First-principles data

Q: What does PET-OMat-S (machine-learned potential) give for Pt2Ni3TiAl6 in Amm2 (remark: without LO-TO splitting)?
A: The highest zone-center phonon is 371 cm-1.

Q: What does PET-OMAD-S (machine-learned potential) give for ScHfP in P4/nmm (remark: without LO-TO splitting)?
A: The highest zone-center phonon is 326 cm-1.

Task: estimate the PBEsol result for ScCu4Cd in F-43m (remark: without LO-TO splitting).
Answer: highest zone-center phonon 315 cm-1

Q: What does HSE06 give for Zr2OsSi2 in C2/m (remark: without LO-TO splitting)?
A: The highest zone-center phonon is 459 cm-1.